DFT results

We ran r²SCAN on cubic HgNa12 (space group No. 204) and found that its crystal density is 1.74 g/cc, its E_compound − E_competing phases is 17 meV atom⁻¹, its crystal binding energy relative to isolated atoms is 1.06 eV per atom and its density of states at the Fermi level is 0.45 per eV per atom.
We ran Boltzmann equation in r²SCAN on Cu2Ga2SeS3 (space group C2) and found that its relative coherence contribution to the lattice thermal conductivity at room temperature (r2SCAN) is 1.37 %, its ratio of maximum to minimum directional lattice thermal conductivity at room temperature from the Boltzmann transport equation with the r2SCAN functional is 1.15, its lattice thermal conductivity along the least conductive direction at room temperature (BTE, r2SCAN) is 8.55 W/(m K), its mean phonon Γ/ω (r2SCAN, 300 K) is 2.5 % and its BTE-calculated mean phonon thermal conductivity κ_ph at room temperature using the r²SCAN functional is 9.21 W/(m K).
When monoclinic CuO5Ti2 (space group No. 15) is calculated with r²SCAN, the elastic shear modulus is 70 GPa and the E-modulus is 185 GPa.
When tetragonal AgCdCuSiTe4 (space group No. 82) is calculated with r²SCAN, the e-ph coupling parameter for 0.05 doped holes per atom using the r²SCAN functional is 0.19, the ω_log (r2SCAN, 0.05 holes/atom) is 8.1 meV, the r2SCAN superconducting transition temperature from anisotropic theory with 0.05 holes per atom is 0.0 K and the SC transition temperature (r2SCAN, hole-doped, 0.05 h⁺/atom) is 0.0 K.